Computed values

| Formula | Symmetry | System | Theory | Remark | Result |
|---|---|---|---|---|---|
| monoclinic HfO2 | - | Sn_Hf center, net spin 1 μB at charge +1 and 0 μB at charge 0 | HISS | the host also self-traps holes; such values missed their lab check | vertical optical ionization energy, hole to the valence band, initial charge state +1 2.10 eV |
| β-Si3N4 | - | Fe_i center, net spin 2 μB at charge 0 and 3 μB at charge -1, in a metastable form at charge -1 | DD-r²SCAN | such values missed their lab check | vertical defect-to-conduction-band transition energy, initial charge -1 2.91 eV; vertical emission energy for radiative hole capture at charge state -1 4.04 eV |
| α-quartz SiO2 | P3_221 | Ir_Si center, net spin 1 μB at charge -2 and 2 μB at charge -3, in a metastable form at charge -2 | HISS | a lower electronic state was found; the spin is unsure; an unsure charge correction; such values missed their lab check | vertical defect-to-conduction-band transition energy, initial charge -3 3.13 eV; vertical emission energy for radiative hole capture at charge state -3 5.85 eV |